First-principles data

NiSiO$_3$ (R-3); HSE06, on the structure from r2SCAN+U; electronic contribution to the dielectric constant: 3.69
trirutile VTa$_2$O$_6$; HSE06, on the structure from r2SCAN+U; electronic contribution to the dielectric constant: 5.55